Calculated properties

With r2SCAN+rVV10, we obtain for an F atom (in a molecule with no bond to the surface; bonded to H; accepting 2 H bonds from O, donating an H bond to O) of intact adsorbed HF on (101) face of alpha-cristobalite SiO2 carrying 4.9 hydroxyls per square nanometre as single silanols (θ = 0.61 nm⁻²) a length of the F–H bond of 0.97 Å, a shortest H···acceptor distance among hydrogen bonds accepted from O of 1.80 Å, a H···acceptor distance of the hydrogen bond donated to O of 1.53 Å and a z − z(top heavy atom of the adsorbate-free surface) of 0.9 Å.
With r2SCAN+rVV10, we obtain for an F atom (bonded to H, and to Al of the surface; donating an H bond to F) of intact adsorbed HF on F-terminated amorphous Al2O3 (7.2 F nm⁻²) (θ = 0.90 nm⁻²) (remark: one small patch, and a learned potential made the glass; the surface is metastable, as it has a lower form; at best metastable, as a reacted form is lower; a bond of the surface opens) a length of the F–H bond of 1.03 Å, a F–Al bond length to the surface of 1.91 Å, a H···acceptor distance of the hydrogen bond donated to F of 1.38 Å and a z − z(top heavy atom of the adsorbate-free surface) of 0.1 Å.